DFT results

tetragonal Pb$_5$STe$_4$ (I4/mmm) was studied in GFN1-xTB (tight binding), where its volume equals 29 Å³ per atom. tetragonal HfTi$_2$N$_3$ (I4/mmm) was studied in PBEsol, where its formation energy equals -1.9 eV per atom. Within PBE, purple plague (AuAl2) (Fm-3m) (-0.8% uniaxial strain along [001]) is found to have a lowest optical phonon at the zone centre (negative if imaginary) of 218.6 cm⁻¹. monoclinic Sn$_3$GeS$_8$ (P2/m) (with the lattice vectors of Sn$_3$GeSe$_8$) was studied in rev-vdW-DF2, where its electron effective mass equals 0.21 electron masses.